Computed values

r2SCAN+rVV10 predicts that a surface W atom (bonded to H and 10 W, and to C of the adsorbate; level with the adsorbate-free surface's top heavy atom; one of 2 alike) beside intact adsorbed (2,4-dimethylpentadienyl)(ethylcyclopentadienyl)ruthenium on bare W(110) (coverage 0.88 per nm²) (remark: partly dissociated, with a bond stretched by over 18%) has a bond length d(W-H) of 2.09 Å, a W-W bond length (min) of 2.68 Å, a d_max(W–W) of 3.16 Å and a substrate–adsorbate bond distance d(W–C) of 2.41 Å.